Task: estimate the r2SCAN+rVV10 result for the band of the O-H stretch of weakly hydrogen-bonded OH bonded to Hf and Si (one mode per cell) at the reacting site after the step O-HfCl3* + H → O-HfCl2* + HCl (earlier: HfCl4 binds at O-H and loses Cl as HCl) on SiO2(101) (α-cristobalite, 4.9 single silanols/nm²) (in-plane cell area of 1.6 nm²) (remark: the product may have lower forms).
Answer: average length of the bonds undergoing the stretching vibration 0.974 Å, Cartesian IFC between the bonded atoms in the bond direction 44.4 eV/Å² and HB length (H...O) 2.24 Å

Q: What does DFT (PBEsol) give for the band of the Ge-H stretch of GeH bonded to three Si (one mode per cell) at the reacting site before the step Cl* + H* → HCl(g) (at two top atoms that face each other across a trough (Ge-Cl and Ge-H)) on otherwise hydrogen-covered silicon (110) face (in-plane cell area of 1.3 nm²)?
A: The average length of the bonds undergoing the stretching vibration is 1.543 Å.

Task: estimate the rev-vdW-DF2 result for the band of the symmetric Hf-Cl stretch of Cl bonded to Hf (one mode per cell) at the reacting site after the step O-H* + HfCl4 → O-HfCl3* + HCl on β-Si3N4(0001) with OH and NH coverages of 6.0 and 6.0 nm⁻² (in-plane cell area of 1.5 nm²) (remark: the product may have lower forms).
Answer: average length of the bonds undergoing the stretching vibration 2.333 Å

Q: What does r2SCAN+rVV10 give for the band of the O-H stretch of weakly hydrogen-bonded OH bonded to Ga (one mode per cell) at the reacting site before the step O-H* + SiH3(NiPr2) → O-SiH3* + HNiPr2 on amorphous InGaZnO4 with 6.9 OH/nm² (in-plane cell area of 1.2 nm²) (remark: one small patch, and a learned potential made the glass)?
A: The average length of the bonds undergoing the stretching vibration is 0.969 Å, the Cartesian IFC between the bonded atoms in the bond direction is 47.1 eV/Å² and the HB length (H...O) is 2.21 Å.

Q: What does r2SCAN+rVV10 give for the band of the Mo-O stretch of O bonded to Ga and Mo (one mode per cell) at the reacting site after the step MoO2Cl2 → MoO2Cl* + Cl* on bare GaN(10-10) (1.0 nm² cell) (remark: the product may have lower forms)?
A: The average length of the bonds undergoing the stretching vibration is 1.782 Å and the Cartesian IFC between the bonded atoms in the bond direction is 28.9 eV/Å².

Task: estimate the r2SCAN+rVV10 result for the band of the Al-C stretch of CH3 bonded to Al (mixed with the rock of CH3 bonded to Al; one mode per cell) at the reacting site after the step AlMe3 → AlMe2* + Me* on Ru(0001), with a quarter layer of O in hcp hollows (2×2) (in-plane cell area of 1.0 nm²) (remark: the product may have lower forms).
Answer: average length of the bonds undergoing the stretching vibration 1.944 Å, Cartesian IFC between the bonded atoms in the bond direction 12.4 eV/Å² and portion of the band attributable to the stated motion 41 %

Q: What does rev-vdW-DF2 give for the band of the Hf-O stretch of OH bonded to Hf (mixed with the torsion of OH bonded to Hf; 3 modes per cell) at the reacting site before the step O-H* + HfI4 → O-HfI3* + HI on hydroxyl-terminated monoclinic HfO2(-111) with 2.3 terminal and 2.3 bridged OH per nm² (in-plane cell area of 1.3 nm²)?
A: The average length of the bonds undergoing the stretching vibration is 2.050 Å.

Task: estimate the rev-vdW-DF2 result for the band of the C-H stretch of CH bonded to two C and Mo (one mode per cell) at the reacting site before the step C5H5* + H* → CpH (earlier: CpH dissociates at a bond to H) on clean Mo(110) (in-plane cell area of 1.1 nm²).
Answer: average length of the bonds undergoing the stretching vibration 1.090 Å

Task: estimate the r2SCAN+rVV10 result for the band of the symmetric Ru-C stretch of C bonded to O and Ru (mixed with the symmetric Ru-C stretch of C bonded to three C and Ru; skeletal bend at C bonded to three C and Ru; one mode per cell) at the reacting site after the step Ru(dmbd)(CO)3 → Ru(dmbd)(CO)2* + CO (dmbd = 2,3-dimethylbutadiene) on hydroxylated α-Al2O3(0001), with 15.3 bridging OH per nm² (1.4 nm² cell) (remark: the product may have lower forms).
Answer: average length of the bonds undergoing the stretching vibration 1.876 Å, Cartesian IFC between the bonded atoms in the bond direction 11.3 eV/Å² and portion of the band attributable to the stated motion 37 %

Task: estimate the rev-vdW-DF2 result for the band of the antisymmetric C-H stretch of CH3 bonded to N (4 modes per cell) at the reacting site after the step SiMe3(NMe2) → SiMe3* + NMe2* on clean Ag(111) (in-plane cell area of 1.2 nm²) (remark: the product may have lower forms).
Answer: average length of the bonds undergoing the stretching vibration 1.110 Å

Q: What does rev-vdW-DF2 give for the band of the Si-H stretch of SiH3 bonded to Si (the higher in wavenumber of 2 such; 2 modes per cell) at the reacting site after the step Si2H6(g) → Si2H5* + H* (at the two atoms of one dimer (bare Si and bare Si)) on adsorbate-free Si0.5Ge0.5(001)-2×1 (in-plane cell area of 2.5 nm²) (remark: the product may have lower forms)?
A: The average length of the bonds undergoing the stretching vibration is 1.497 Å.